As2 Rb3(110) slab (C2/c, monoclinic), 18.9 Å thin film; r2SCAN+SOC; electronic density of states near the Fermi level (within about 0.2 eV) 0.948 states/eV per atom
Ga13 N2 (R-3m, rhombohedral); r²SCAN; bulk modulus 75 GPa
VWRu6 (P-6m2), neutral V-on-Ru antisite (site 1 of 2), 24-atom cell; r²SCAN; electronic density of states near the Fermi level (within about 0.4 eV) 0.965 states/eV per atom
Ge3 Sn1(100) slab (P2/m, monoclinic), 13.6 Å film with H-terminated surfaces; GGA-PBEsol; electronic density of states near the Fermi level (within about 0.2 eV) 0.026 states/eV per atom
Al1 In2 P1 Sb2 (P3m1, trigonal), neutral Al-on-In antisite (site 4 of 4), 48-atom supercell, referenced to the pure elements; GGA-PBEsol; formation energy E_f -0.40 eV
Mg2 Pt3 Si1 (R-3m, rhombohedral), Pb dopant on a Mg site, 1 out of 8; GGA-PBEsol; electronic density of states near the Fermi level (within about 0.4 eV) 0.329 states/eV per atom
Ti8C2N3 (C2/m), (110) surface, 15.3 Å film; GGA-PBEsol; WF 3.39 eV
C2 Ge2 Si3 Sn1 (P3m1, trigonal), neutral Ge-on-Si antisite (site 1 of 6), 48-atom supercell, referenced to the pure elements; HSE (remark: doubtful: it includes the strain energy of another functional's geometry); formation energy E_f 0.52 eV
Hf1 Se8 Ti3 (P1, triclinic); r²SCAN; V/N 21.1 A^3/atom
FeAsSe (P21/c), (001) surface, 10.8 Å film; EV93; electron affinity (EA) 4.47 eV
Fe1 O6 Pd2, neutral Pd-on-Fe antisite in a sheet, 36 atoms per supercell; GGA-PBEsol; electronic density of states near the Fermi level (within about 0.4 eV) 0.292 states/eV per atom; spin polarisation of the electronic states near the Fermi level -98.23 %; net spin magnetisation per cell 6 μ_B; maximum atom-resolved spin moment 1.655 μ_B
C3 Mg2 (Pnnm, orthorhombic), Pb dopant on a Mg site, 1 out of 16; GGA-PBEsol; substitutional energy 3.26 eV
Ag1 Au1 Br4 Cl2 Cs2 (I4/mmm, tetragonal), Se dopant on a Cl site, 1 out of 8; r²SCAN; net spin magnetisation per cell 1 μ_B; maximum atom-resolved spin moment 0.661 μ_B
Ge8Sn4SeSTe10 (Cm); MACE-MPA-0 (machine-learned potential); shear modulus (VRH average) 12.60 GPa; polycrystalline Young's modulus (Hill) 33.03 GPa; largest normal-mode wavenumber at the simulation cell's Brillouin-zone center 201.9 cm-1; polycrystalline Poisson's ratio ν (Hill average) 0.311; longitudinal sound velocity v_l (polycrystalline) 2.814 km s⁻¹; v_t (polycrystal) 1.473 km s⁻¹
C1 P1 Zr3(100) slab (Cmcm, orthorhombic), 3.4 Å thin film; vdW-DF3-opt2; electronic density of states near the Fermi level (within about 0.2 eV) 1.099 states/eV per atom
Ga2 Ni1 Rh3(11-20) slab (P-3m1, trigonal), 8.4 Å thin film; r²SCAN; WF 4.75 eV
Mo7 Ti1 (R-3m, rhombohedral), neutral Ti-on-Mo antisite (site 2 of 3), 32-atom host supercell, Ti-rich regime; HSE (remark: doubtful: it includes the strain energy of another functional's geometry); formation energy E_f -0.33 eV
Au1 Bi1 In2 Sn1 (P3m1, trigonal); SevenNet-l3i5 (machine-learned potential) (remark: without LO-TO splitting); highest phonon wavenumber at q = 0 (without LO–TO splitting) 113 cm-1
ZnSn2 (Fm-3m), Cu substituting for Zn, 1 in 8; GGA-PBEsol (remark: doubtful); electronic density of states near the Fermi level (within about 0.4 eV) 0.322 states/eV per atom
orthorhombic CuGeO₃; PBEsol+D3(BJ); electronic density of states near the Fermi level (within about 0.4 eV) 0.208 states/eV per atom; spin polarisation of the electronic states near the Fermi level -41.73 %; maximum atom-resolved spin moment 0.600 μ_B
wurtzite SiGe; LDA; V/N 21.1 A^3/atom
Ge1 Pt2 Si2 (P-1, triclinic), neutral Si-site vacancy (5-fold site), 30 atoms per supercell; GGA-PBEsol; electronic density of states near the Fermi level (within about 0.4 eV) 0.329 states/eV per atom
C1 Cl8 Sc5 (C2/m, monoclinic), I dopant on a Cl site (site 2 of 4), 1 out of 16; r²SCAN; unit cell dimension a 18.42 angstrom; b 3.557 angstrom; lattice parameter c 12.22 angstrom; average of the 3 shortest interatomic distances from the doping site 2.856 angstrom; ΔV/V (per-atom volumes) 3.090 %
Hf1 N6 Nb3 V2 (P3m1, trigonal), Ti dopant on a Hf site, 1 out of 4; r²SCAN; electronic density of states near the Fermi level (within about 0.4 eV) 0.319 states/eV per atom